DFT results

When TlPuO₄ (P2₁/c) is calculated with r2SCAN, the magnetic moment per atom is 0.00 μB per atom. When TmHO (Pnma) is calculated with r2SCAN (remark: 4f moments left out), the magnetic moment per atom is 0.00 μB per atom. We ran r2SCAN on Tb2Ni6ZnAl8Si (Cmmm) (remark: 4f moments left out) and found that its magnetic moment per atom is 0.00 μB per atom. When LaTl₂ (P6₃/mmc) is calculated with PBEsol, the magnetic moment per atom is 0.00 μB per atom. When TbCuO3 (Pnma) is calculated with r2SCAN+U (remark: 4f moments left out), the magnetic moment per atom is 0.00 μB per atom. When C₁₂H₁₀ (P2₁/c) is calculated with HSE06+D3, the magnetic moment per atom is 0.00 μB per atom. When Pb₃Hf₂O₉F₂ (C2/c) is calculated with r2SCAN+rVV10, the magnetic moment per atom is 0.00 μB per atom. We ran r2SCAN on Ba₅La₃Zn₃TaO₁₅ (P6₃mc) and found that its magnetic moment per atom is 0.00 μB per atom. We ran r2SCAN on BaTaN₂ (P4/nmm) (remark: the magnetic order is undecided) and found that its magnetic moment per atom is 0.10 μB per atom. When Hg₉Po₄Se₅ (I4̄m2) is calculated with r2SCAN+rVV10, the magnetic moment per atom is 0.00 μB per atom. When Ca₃SnTe₂Br₄ (R3m) is calculated with HSE06+D3, the magnetic moment per atom is 0.00 μB per atom. We ran r2SCAN on Ba2AuSn16 (R-3m) and found that its magnetic moment per atom is 0.00 μB per atom. We ran optB86b-vdW on Mg3Bi4 (R-3m) and found that its magnetic moment per atom is 0.00 μB per atom. We ran r2SCAN+rVV10 on Zn₄Al₁₂GeN₂O₂₇ (P1̄) and found that its magnetic moment per atom is 0.00 μB per atom. When Ti₈C₃N₅ (R3̄m) is calculated with r2SCAN, the magnetic moment per atom is 0.00 μB per atom. When AgMgGaSe₃ (Cm) is calculated with HSEsol, the magnetic moment per atom is 0.00 μB per atom. We ran r2SCAN+U on Bi₂FeCrO₆ (Pc) and found that its magnetic moment per atom is 0.20 μB per atom. We ran r2SCAN+rVV10 on SiTeS (I2₁2₁2₁) and found that its magnetic moment per atom is 0.00 μB per atom. When Ti7Si4N13 (R-3m) is calculated with r2SCAN, the magnetic moment per atom is 0.00 μB per atom. We ran r2SCAN on Co₈Ir (I4/mmm) and found that its magnetic moment per atom is 1.78 μB per atom. We ran HSE06 on Mn₃TaO₈ (P1) (remark: the magnetic order is undecided) and found that its magnetic moment per atom is 0.17 μB per atom. When Ru2MnGe (Fm-3m) is calculated with r2SCAN, the magnetic moment per atom is 0.00 μB per atom. We ran HSE06+D3 on CH₂ (Pnma) and found that its magnetic moment per atom is 0.00 μB per atom. We ran r2SCAN+rVV10 on Nd₈Th (I4/mmm) (remark: 4f moments left out) and found that its magnetic moment per atom is 0.00 μB per atom.